First-principles data

We ran r²SCAN+rVV10 on an YF3(010)/RbCl(100) junction and found that its work of separation per unit area is 0.266 J m-2, its closest atomic contact across the interface is 2.84 angstrom and its interface dipole (ID) is 1.08 eV.

When a Hf5Si3(10-11)/AgGaTe2(101) junction is calculated with r²SCAN+rVV10 (remark: this method failed a lab check: work of separation), the work of separation per unit area is 1.98 J m-2.

We ran r²SCAN+rVV10 on a NbC(100)/NiB(010) junction, fit 2 and found that its work of separation per unit area is 1.83 J m-2, its closest atomic contact across the interface is 1.99 angstrom and its contact potential V_c is -1.54 eV.

We ran r²SCAN+rVV10 on a MgO(100)/CdTe(100) junction and found that its work of separation per unit area is 0.424 J m-2, its closest atomic contact across the interface is 2.40 angstrom and its interface dipole (ID) is -1.16 eV.